Task: estimate the DFT (r2SCAN) result for Mg$_4$ZnSn in No. 166.
Answer: electrons per atom (filled shells, Zn 3d) 10, band centre from the Fermi level (filled shells, Zn 3d) -7.34 eV, electrons per atom (filled shells, Sn 5s) 1.8, band centre from the Fermi level (filled shells, Sn 5s) -7.48 eV, electrons per atom (filled shells, Sn 5p) 4.5 and band centre from the Fermi level (filled shells, Sn 5p) -2.18 eV

Task: estimate the DFT (r2SCAN) result for Ni$_9$Ge$_4$B$_2$ in No. 121.
Answer: electrons per atom (filled shells, B 2p) 2.7 and band centre from the Fermi level (filled shells, B 2p) -5.45 eV